Simulation summary

Crystal, Case, Functional, max. bond angle H-Ta-N [degrees]
gaseous Ta(NEt)H3⁻, "doublet, anion of: (ethylimido)trihydridotantalum", ωB97X-D3(BJ), 114
gaseous Ta(NtBu)H3⁻, "doublet, anion of: (tert-butylimido)trihydridotantalum", ωB97X-D3(BJ), 114